First-principles data

With r²SCAN+rVV10, we obtain for hexafluoroacetylacetone (enol) adsorbed on amorphous SiO2 with 2.1 OSiMe3 and 2.1 OH per nm² (adsorbed as the whole molecule, 0.69 per square nanometre) (remark: one small patch, and a learned potential made the glass; the surface is metastable, as it has a lower form) a deformation energy of the substrate of 0.10 eV, an adsorbate deformation energy of 0.06 eV, an interaction energy of the deformed adsorbate and surface of -0.84 eV and a non-local dispersion part of the adsorption energy of -0.54 eV.